α-cristobalite SiO2(101) with 4.9 Q³ silanols/nm², Si atom (in C2H9N2Si; bonded to N and 2 C, and to O of the surface) of the adsorbed product of the step O-SiMe2(NMe2)* + N2H4 → O-SiMe2(NHNH2)* + HNMe2 (earlier: SiMe2(NMe2)2 binds at O-H and loses NMe2 as HNMe2), areal coverage of 0.61 per square nanometer
functional: r²SCAN ΔSCF on r²SCAN+rVV10 geometries
remark: not checked against measurements; the product may have lower forms
Si 2p3/2 core-electron binding energy shift (ΔCEBE) relative to Si attached to 2 N and 2 C in gaseous (Me2N)2SiMe2: 1.01 eV
initial-state part of the Si 2p3/2 shift (relative to Si bonded to 2 N and 2 C in gaseous SiMe2(NMe2)2): 1.34 eV
final-state (screening) part of the Si 2p3/2 shift (relative to Si bonded to 2 N and 2 C in gaseous SiMe2(NMe2)2): -0.33 eV